Computed values

r²SCAN run on Y2Pd4CuP3 (space group P-4m2) finished: unscreened intraband plasma energy = 3.81 eV, lowest principal unscreened plasma frequency = 2.68 eV, lowest-energy plasmon = 15.34 eV, plasmonic FOM (−Re ε/Im ε) at 633 nm = 0.09, solar absorptance of an opaque sample = 47 %, T_vis of a 10 nm film = 36 %
r2SCAN+rVV10 run on C10H10AuN2O2S8 (space group P2_1/c, No. 14) finished: unscreened intraband plasma energy = 0.62 eV, lowest principal unscreened plasma frequency = 0.10 eV, lowest-energy plasmon = 0.52 eV, threshold photon energy ħω_ib for interband absorption = 2.60 eV, extent of the optically clear region above the plasmon energy = 2.08 eV, solar absorptance of an opaque sample = 82 %
r2SCAN+rVV10 run on BaCu2Sb4 (space group Fddd) finished: unscreened intraband plasma energy = 2.15 eV, lowest principal unscreened plasma frequency = 1.97 eV, lowest-energy plasmon = 12.70 eV, solar absorptance of an opaque sample = 54 %, T_vis of a 10 nm film = 25 %, width of the energy range where the principal components of Re ε differ in sign = 0.00 eV
r2SCAN+rVV10 run on Ba2N (space group P-3m1, No. 164) finished: unscreened intraband plasma energy = 2.16 eV, lowest principal unscreened plasma frequency = 0.95 eV, lowest-energy plasmon = 7.97 eV, threshold photon energy ħω_ib for interband absorption = 0.41 eV, solar absorptance of an opaque sample = 73 %, T_vis of a 10 nm film = 55 %
r²SCAN run on IrAu5Zn6 (space group C2/m, No. 12) finished: unscreened intraband plasma energy = 6.31 eV, lowest principal unscreened plasma frequency = 5.60 eV, plasmonic FOM (−Re ε/Im ε) at 633 nm = 1.2, solar absorptance of an opaque sample = 26 %, T_vis of a 10 nm film = 32 %, width of the energy range where the principal components of Re ε differ in sign = 0.00 eV
r²SCAN run on CrIr3 (space group P6_3/mmc, No. 194) finished: unscreened intraband plasma energy = 6.35 eV, lowest principal unscreened plasma frequency = 6.02 eV, solar absorptance of an opaque sample = 35 %, T_vis of a 10 nm film = 7 %, width of the energy range where the principal components of Re ε differ in sign = 0.00 eV, average interband contribution to Im(ε) in the 800–2500 nm range = 34
r2SCAN+rVV10 run on Ba2PdAg3Bi4 (space group P-4m2, No. 115) finished: unscreened intraband plasma energy = 3.94 eV, lowest principal unscreened plasma frequency = 2.47 eV, lowest-energy plasmon = 10.68 eV, solar absorptance of an opaque sample = 46 %, T_vis of a 10 nm film = 33 %, width of the energy range where the principal components of Re ε differ in sign = 0.00 eV
r2SCAN+rVV10 run on Ca4Pd3Sb8 (space group P-4m2, No. 115) finished: unscreened intraband plasma energy = 4.59 eV, lowest principal unscreened plasma frequency = 1.65 eV, lowest-energy plasmon = 14.27 eV, plasmonic FOM (−Re ε/Im ε) at 633 nm = 1.4, solar absorptance of an opaque sample = 30 %, T_vis of a 10 nm film = 46 %
r²SCAN run on La2Pd15Au2 (space group R-3m) finished: unscreened intraband plasma energy = 2.94 eV, lowest principal unscreened plasma frequency = 2.73 eV, lowest-energy plasmon = 8.50 eV, plasmonic FOM (−Re ε/Im ε) at 633 nm = 0.14, solar absorptance of an opaque sample = 38 %, T_vis of a 10 nm film = 24 %
r²SCAN run on SrIr2GaSi (space group P4/nmm, No. 129) finished: unscreened intraband plasma energy = 4.01 eV, lowest principal unscreened plasma frequency = 3.72 eV, lowest-energy plasmon = 16.68 eV, solar absorptance of an opaque sample = 43 %, T_vis of a 10 nm film = 25 %, width of the energy range where the principal components of Re ε differ in sign = 0.00 eV
r²SCAN run on BaCuIn6 (space group P4/mmm, No. 123) finished: unscreened intraband plasma energy = 4.56 eV, lowest principal unscreened plasma frequency = 3.58 eV, lowest-energy plasmon = 10.91 eV, plasmonic FOM (−Re ε/Im ε) at 633 nm = 0.21, solar absorptance of an opaque sample = 33 %, T_vis of a 10 nm film = 18 %
r²SCAN run on Zr2Rh3Cu (space group P-3m1, No. 164) finished: unscreened intraband plasma energy = 3.48 eV, lowest-energy plasmon = 13.39 eV, solar absorptance of an opaque sample = 45 %, T_vis of a 10 nm film = 22 %, width of the energy range where the principal components of Re ε differ in sign = 0.00 eV, average interband contribution to Im(ε) in the 800–2500 nm range = 35